We ran DFT-r2SCAN on the Al_Ga-In_Ga complex in monoclinic gallium oxide (0 charge state, on the gallium site with 6 oxygen neighbors between 1.94 and 2.07 Å) and found that its Bader charge of Ga (one atom 4.6 Å from the defect's centre) is 2.00 e.